Within PBEsol, NbCoGe (P63mc) (remark: without LO-TO splitting) is found to have a highest Γ-point phonon frequency of 297 cm^-1.

Ag2Cu3In (P-62m) was studied in PET-MAD-S 1.6 (machine-learned potential) (remark: without LO-TO splitting), where its highest Γ-point phonon frequency equals 203 cm^-1.

Within PBEsol, CoPtNi2 (P4/mmm) (remark: without LO-TO splitting) is found to have a highest Γ-point phonon frequency of 253 cm^-1.

Within PBEsol, LiCu3 (Pmm2) (remark: without LO-TO splitting) is found to have a highest Γ-point phonon frequency of 435 cm^-1.

In2TeS4 (C2/m) was studied in rVV10 (remark: without LO-TO splitting), where its highest Γ-point phonon frequency equals 326 cm^-1.

Na2H2ClF3 (Pm) (+4.5% biaxial strain in the (001) plane) was studied in PBEsol (remark: without LO-TO splitting), where its highest Γ-point phonon frequency equals 2115 cm^-1.

Within r2SCAN, Ga2AlBP4 (R3m) (on the lattice of Ga2AlBAs4) (remark: without LO-TO splitting) is found to have a highest Γ-point phonon frequency of 660 cm^-1.

LaSc2Ga3 (P4/mmm) (+1.6% biaxial strain in the (001) plane) was studied in vdW-DF-cx (remark: without LO-TO splitting), where its highest Γ-point phonon frequency equals 229 cm^-1.